First-principles data

DFT-PBE predicts that Ti2V2Si3Hf (Pm) has a mean distance d_avg of the 9 nearest atoms from the Hf site of 2.773 Å.